DFT results

Experiment gives FeYO3 (Pnma) a band gap of 2.6 eV (n-type). DFT-HSE06 gives hexagonal FeYO3 [No. 194] a calculated E_gap of 3.09 eV. r2SCAN+rVV10 gives Np3K4S8 [No. 166] an average volume per atom of 30.2 A^3/atom. r2SCAN+rVV10 gives InGaS3 [Cmc21] an average Bader charge of In of 1.46 e, an average Bader charge of Ga of 1.31 e and an average Bader charge of S of -0.92 e. DFT-r2SCAN gives Zr2NiPdAu2In2 [P-4m2] a worst-axis ρ0λ of 15.0 ×10⁻¹⁶ Ω m². DFT-r2SCAN gives Al2ZnMg8 [No. 71] an average volume per atom of 20.7 A^3/atom. DFT-r2SCAN predicts that CoCaSi2 [No. 63] has a worst-axis ρ0λ of 21.5 ×10⁻¹⁶ Ω m². r2SCAN+U shifted to the HSE06 gap predicts that MoBaNaF6 [No. 149] has a direct-transition absorption onset at α = 1 × 10⁴ cm⁻¹ of 6.45 eV, a calculated onset–gap separation (E_onset − E_gap) of 2.05 eV, a direct-transition absorption onset at α = 10 × 10⁴ cm⁻¹ of 8.43 eV, an optical absorption coefficient for vertical transitions at a wavelength of 589 nm of 0.00 per μm and a maximum theoretical PV efficiency for a 0.5-micrometer-thick absorber (direct absorption only) of 0.0 %. r2SCAN+rVV10 gives TaSbS4 [No. 10] a density of states at the Fermi level with spin-orbit coupling of 0.15 per eV per atom. DFT-r2SCAN predicts that Ca3Rh2Zn [R-3c] has an ε2 at 3 eV excluding the intraband (Drude) term of 7.9 and an ε2 at 5 eV excluding the intraband (Drude) term of 3.6. r2SCAN+rVV10 gives BiBa4Te2 [No. 141] a net magnetization of 0.13 μB/atom. r2SCAN+U predicts that VTiY2O6 [No. 14] has a stiffness matrix element C44 of 106 GPa, a stiffness matrix element C55 of 78.7 GPa, a stiffness matrix element C66 of 99.2 GPa, a stiffness matrix element C15 of -5.9 GPa, a stiffness matrix element C25 of -9.9 GPa and a stiffness matrix element C35 of 19.3 GPa. DFT-r2SCAN predicts that AlCuDy [No. 189] has an abs. cross section per particle volume (small sphere in water, 400–700 nm) of 16 μm²/μm³ and an abs. cross section per particle volume (small sphere in water, 700–1350 nm) of 5.5 μm²/μm³. r2SCAN+rVV10 gives C13H15ClO7 [P1] an energy above the convex hull of 212 meV per atom, a cohesion energy of 4.81 eV atom⁻¹ and a calculated density of 1.64 g/cm3. r2SCAN+rVV10 predicts that PdTa2Se2S4 [No. 12] has an average Bader volume of Pd of 17.8 Å^3, an average Bader volume of Ta of 12.1 Å^3, an average Bader volume of Se of 25.4 Å^3 and an average Bader volume of S of 22.7 Å^3. DFT-r2SCAN gives NiEu2H6 [No. 139] an unscreened Drude plasma energy of 2.91 eV, a minimum unscreened plasma energy over polarizations of 1.37 eV, a lowest bulk plasmon energy of 1.86 eV, a width of the transparency window above the plasmon of 0.00 eV, a solar absorptance of an opaque sample of 61 % and a daylight transmittance of a 10 nm film of 79 %. r2SCAN+U+rVV10 gives Cu2Rb2Cl5 [No. 46] an average Bader charge of Rb of 0.86 e, an average Bader charge of Cu of 0.82 e and an average Bader charge of Cl of -0.67 e.